Calculated properties

compound & symmetry & case & method & remark & surface energy γ [J/m2] & lab value \\
\hline
CsCl-type VFe & - & (110)-oriented surface, 6.0 Å thin film & PBEsol & - & 2.70 & - \\
NaCl-type scandium bismuthide & - & (110)-oriented surface, 8.4 Å thin film & PBEsol & - & 1.01 & - \\
ordered Ta0.5Nb0.5P & Imm2 & (010)-oriented surface, 8.4 Å thin film & r²SCAN & - & 2.89 & - \\
C2Si & P3m1 & (11-20)-oriented surface, 4.4 Å thin film & r2SCAN+rVV10 & - & 2.43 & - \\
nickel monoboride (NiB) & Cmcm & (001)-oriented surface, 5.9 Å thin film & LDA & doubtful: it includes the strain energy of another functional's geometry & 3.00 & - \\
In5P4As & R3m & (11-20) surface, 6.4 Å film & PET-OMat-S (machine-learned potential) & - & 0.58 & - \\
VCoNiSi3 & R3m & (11-20)-oriented surface, 7.6 Å thin film & PW91 & doubtful: it includes the strain energy of another functional's geometry & 2.08 & - \\
Cd5S3Se2 & R3m & (11-20) surface, 6.4 Å film & PBE & - & 0.33 & - \\
Pt2Mo-type VNi2 & Immm & (100)-oriented surface, 6.2 Å thin film & MACE-MPA-0 (machine-learned potential) & - & 2.57 & - \\
In4AlPAs4 & R3m & (11-20)-oriented surface, 8.6 Å thin film & PBE+D3 & doubtful: it includes the strain energy of another functional's geometry & 0.67 & - \\
ordered Hf0.5Ti0.5O2 & C2/m & (001)-oriented surface, 13.1 Å thin film & PET-MAD-S 1.6 (machine-learned potential) & - & 0.65 & - \\
aluminum (Al) & - & (111)-oriented surface, 13.8 Å thin film & EAM (force field) & - & 0.87 & Al (fcc, Fm-3m): mean surface energy 1.14 J/m² \\